Compound & Case & Theory & Remark & Result \\
\hline
aqueous HF attack on the In-O bond joining In(OH)₂(H₂O) and OSn(OH)₃ in a cluster model of an In/Ga/Zn/Sn oxide like IGZO or ITO & 3 additional explicit water molecules, 1 M etchant, pathway in which the metal first binds the incoming group & ωB97M-V/SMD//B3LYP-D4 & this method missed its lab check; includes the metal's uptake of water; the metal may hold too few waters; forms with a further bridge, which can be much lower, were left out & G_rel of the reactant complex (RC) at 25 °C, with the infinitely separated reactants set to zero -98.0 kJ mol⁻¹; free energy of activation from the separated reactants to the first transition state at 25 °C (In–F bond formation with 2 hydrogen transfers) -74.0 kJ mol⁻¹; ΔG of the intermediate vs. separated reactants (bond intact, new ligand other than H2O on the metal, 25 °C) -124.8 kJ mol⁻¹; Gibbs free energy of TS2 (In–O bond cleavage) relative to the separated reactants at 25 °C -77.6 kJ mol⁻¹ \\
aqueous cleavage of the Sn-O bond of Sn(OH)3-OIn(OH)2(H2O) (a cluster model of an oxide of In, Ga, Zn or Sn, such as IGZO or ITO) by oxalic acid & 3 additional explicit water molecules, 1 M etchant, pathway in which the metal first binds the incoming group & ωB97M-V/C-PCM//B3LYP-D4 & this method missed its lab check; includes the metal's uptake of water; the metal may hold too few waters; forms with a further bridge, which can be much lower, were left out & G_rel of the reactant complex (RC) at 25 °C, with the infinitely separated reactants set to zero -34.3 kJ mol⁻¹; activation free energy from the separated reactants to the first transition state (Sn–O bond formation) at 25 °C -33.7 kJ mol⁻¹; ΔG of the intermediate vs. separated reactants (bond intact, new ligand other than H2O on the metal, 25 °C) -91.5 kJ mol⁻¹; ΔG(TS2, Sn–O cleavage + H transfer) vs. separated reactants at 25 °C -30.4 kJ mol⁻¹; Gibbs free energy of the product complex relative to the separated reactants at 25 °C -76.2 kJ mol⁻¹ \\
aqueous-phase oxidative attack of H₂O₂ on the Ge–Ge bond of a GeH₂(GeH₃)-GeH₃ cluster representing germanium & oxidation by a one-step mechanism, 1 mol dm⁻³ etchant, 6 explicit water molecules added & LC-ωPBE-D3(BJ)/SMD//B3LYP-D4 & this method missed its lab check & G_rel of the reactant complex (RC) at 25 °C, with the infinitely separated reactants set to zero 19.8 kJ mol⁻¹; activation Gibbs energy ΔG‡ with respect to separated reactants, 2 Ge–O bonds forming as Ge–Ge and O–O bonds break, 25 °C 204.2 kJ mol⁻¹; Gibbs free energy of the product complex relative to the separated reactants at 25 °C -322.3 kJ mol⁻¹ \\
the aqueous cleavage of the Si-O bond of SiF-O at a corner of the prism Si6O9, on the edge between its two triangles, whose other corners bear H (a cluster model of SiO2) by F⁻ & 3 further explicit waters, etchant at 1 mol/L, associative path & PBE0-D3(BJ)/SMD//B3LYP-D4 & this method missed its lab check & G_rel of the reactant complex (RC) at 25 °C, with the infinitely separated reactants set to zero 33.6 kJ mol⁻¹; activation free energy from the separated reactants to the first transition state (Si–F bond formation) at 25 °C 43.3 kJ mol⁻¹; ΔG for forming the first intermediate, an adduct, from the separate reactants at 25 °C 4.8 kJ mol⁻¹; ΔG(separated reactants → transition state 2) for forming the Si–O bond at 25 °C 19.9 kJ mol⁻¹; Gibbs free energy of the second intermediate (adduct) relative to the separated reactants at 25 °C 15.6 kJ mol⁻¹; free-energy change from the separated reactants to the third transition state at 25 °C (breaking of the Si-O bond and transfer of 3 H) 55.2 kJ mol⁻¹ \\
the aqueous cleavage of the Si-O bond of Si(C(CH3)3)(CH3)2-OSiH3 (a cluster model of a silylated oxide or low-k film) by OH⁻ & 3 further explicit waters, etchant at 1 mol/L, associative path & PBE0-D3(BJ)/SMD//B3LYP-D4 & this method missed its lab check & G_rel of the reactant complex (RC) at 25 °C, with the infinitely separated reactants set to zero 33.6 kJ mol⁻¹; activation free energy from the separated reactants to the first transition state (Si–O bond formation) at 25 °C 94.8 kJ mol⁻¹; Gibbs energy of the addition intermediate at 25 °C measured from the isolated reactants 88.7 kJ mol⁻¹; Gibbs free energy of TS2 (Si–O bond cleavage) relative to the separated reactants at 25 °C 99.0 kJ mol⁻¹; Gibbs free energy of the product complex relative to the separated reactants at 25 °C 4.0 kJ mol⁻¹ \\
the aqueous cleavage of the Ge-Si bond of GeH2(SiH3)-SiH3 (a cluster model of SiGe) by water & 6 further explicit waters, in pure water, direct path with no adduct & PBE0-D3(BJ)/SMD//B3LYP-D4 & this method missed its lab check & G_rel of the reactant complex (RC) at 25 °C, with the infinitely separated reactants set to zero 17.4 kJ mol⁻¹; G_rel of the intermediate after bond scission and attachment of a new group to the center (25 °C, reference: separated reactants) 177.1 kJ mol⁻¹; Gibbs free energy of the product complex relative to the separated reactants at 25 °C 41.2 kJ mol⁻¹ \\
the aqueous cleavage of the Si-Si bond of SiH2(SiH3)-SiH3 (a cluster model of silicon) by HF & 1 further explicit water, etchant at 1 mol/L, associative path & PBE0-D3(BJ)/SMD//B3LYP-D4 & this method missed its lab check & G_rel of the reactant complex (RC) at 25 °C, with the infinitely separated reactants set to zero 21.0 kJ mol⁻¹; Gibbs energy of activation for TS1 measured from the separated reactants (Si-F formation and H transfer, 25 °C) 155.2 kJ mol⁻¹; TS2 free energy referenced to the infinitely separated reactants (Si–Si bond rupture and H transfer, 25 °C) 151.2 kJ mol⁻¹; Gibbs free energy of the product complex relative to the separated reactants at 25 °C -27.2 kJ mol⁻¹ \\
B(NH₂)₂–NHB(NH₂)₂ cluster model of boron nitride with its B–N bond cleaved by HF in aqueous solution & 3 additional explicit water molecules, 1 M etchant, associative mechanism & PBE0-D3(BJ)/SMD//B3LYP-D4 & this method missed its lab check & G_rel of the reactant complex (RC) at 25 °C, with the infinitely separated reactants set to zero 3.5 kJ mol⁻¹; activation free energy from the separated reactants to the first transition state (B–F bond formation) at 25 °C 39.3 kJ mol⁻¹; ΔG for forming the first intermediate, an adduct, from the separate reactants at 25 °C -14.5 kJ mol⁻¹; Gibbs free energy of the second intermediate (adduct) relative to the separated reactants at 25 °C 23.6 kJ mol⁻¹; G_rel of the 3rd intermediate (adduct, T = 25 °C, zero at isolated reactants) 7.2 kJ mol⁻¹; Gibbs free energy of the fourth transition state (B-N bond cleavage) relative to the separated reactants at 25 °C 27.7 kJ mol⁻¹ \\
reaction of HF and H₃O⁺ with GeH₂(OH)-GeH₃ in water breaking the Ge-Ge bond (cluster model of Ge) & microsolvated by 3 additional H2O, c(preassociated etchant) = 1 mol/L, direct path without an adduct & ωB97M-V/C-PCM//B3LYP-D4 & this method missed its lab check & G_rel of the reactant complex (RC) at 25 °C, with the infinitely separated reactants set to zero 24.4 kJ mol⁻¹; Gibbs energy of activation Δ‡G at 25 °C referenced to the separated reactants (Ge–F bond making, Ge–Ge bond breaking, 3 hydrogen transfers) 177.8 kJ mol⁻¹; Gibbs free energy of the product complex relative to the separated reactants at 25 °C 1.8 kJ mol⁻¹ \\
neutral-water hydrolysis of the Si-N bond of SiF₂-NH in the SiF₂NH(SiH₂NH) ring (a silicon nitride cluster) & associative pathway in pure water, 3 extra explicit H2O & ωB97M-V/C-PCM//B3LYP-D4 & this method missed its lab check & G_rel of the reactant complex (RC) at 25 °C, with the infinitely separated reactants set to zero 27.7 kJ mol⁻¹; activation free energy from the separated reactants to the first transition state (Si–O bond formation) at 25 °C 29.1 kJ mol⁻¹; ΔG for forming the first intermediate, an adduct, from the separate reactants at 25 °C 28.2 kJ mol⁻¹; relative Gibbs energy of TS2 (3 H transfers, 25 °C, separated reactants = 0) 34.1 kJ mol⁻¹; Gibbs free energy of the second intermediate (adduct) relative to the separated reactants at 25 °C -70.0 kJ mol⁻¹; G(TS3, Si-N breaking) − ΣG(isolated reactants) at 25 °C -67.8 kJ mol⁻¹ \\
the aqueous cleavage of the Al-N bond of AlCl2(H2O)-NH2 (a cluster model of AlN) by OH⁻ & 3 further explicit waters, etchant at 1 mol/L, hydrolysis & ωB97M-V/SMD//B3LYP-D4 & this method missed its lab check; includes the metal's uptake of water; the metal may hold too few waters & G_rel of the reactant complex (RC) at 25 °C, with the infinitely separated reactants set to zero -58.7 kJ mol⁻¹; relative Gibbs free energy of the Al–N cleavage TS at 25 °C (separated reactants = 0) -28.9 kJ mol⁻¹; Gibbs free energy of the product complex relative to the separated reactants at 25 °C -62.1 kJ mol⁻¹ \\
the aqueous cleavage of the Si-P bond of SiF3-PH2 (a cluster model of phosphorus-doped silicon) by OH⁻ & 3 further explicit waters, etchant at 1 mol/L, associative path & DLPNO-CCSD(T)/CBS//B3LYP-D4 plus ωB97M-V/SMD solvation & this method missed its lab check & G_rel of the reactant complex (RC) at 25 °C, with the infinitely separated reactants set to zero 32.0 kJ mol⁻¹; ΔG for forming the first intermediate, an adduct, from the separate reactants at 25 °C -69.0 kJ mol⁻¹; Gibbs free energy of TS2 (Si–P bond cleavage) relative to the separated reactants at 25 °C -16.8 kJ mol⁻¹; ΔG(separated reactants → Int2) at 25 °C, with the bond cleaved and a new substituent on the central atom -35.9 kJ mol⁻¹; Gibbs free energy of the product complex relative to the separated reactants at 25 °C -157.6 kJ mol⁻¹ \\